Computed values

PBEsol ΔSCF on r2SCAN+rVV10 geometries run on clean InP(110) surface, surface P atom (bonded to H and 3 In; 0.4 Å below the adsorbate-free surface's top heavy atom) beside the adsorbed product of the step NH3 → NH2* + H* (NH3 dissociates at a bond to H), adsorbate coverage of 0.68 per nm² (remark: its lab check passed, but had no case like this; the product may have lower forms) finished: core-level P 2p3/2 binding energy (from the vacuum level of the adsorbate-free surface, calibrated to one measured line) = 134.11 eV, core-level P 2p3/2 binding-energy shift (relative to the substrate's own line) = 0.60 eV
r2SCAN ΔSCF on r2SCAN+rVV10 geometries run on (2×2)-O/Ru(0001) (0.25 ML, hcp hollow), P atom (bonded to 3 O and C) of intact adsorbed BuPO3H2, adsorbate coverage of 0.57 per nm² (remark: its lab check passed, but had no case like this) finished: core-level P 2p3/2 binding energy (from the Fermi level, calibrated to one measured line) = 133.43 eV
r2SCAN ΔSCF on r2SCAN+rVV10 geometries run on Ir(111) with a quarter monolayer of O adsorbed at fcc hollows in a (2×2) pattern, P atom (bonded to 3 Cl, and to Ir of the surface) of intact adsorbed PCl3, adsorbate coverage of 0.98 per nm² (remark: its lab check passed, but had no case like this; at best metastable, as a reacted form is lower) finished: core-level P 2p3/2 binding energy (from the Fermi level, calibrated to one measured line) = 132.38 eV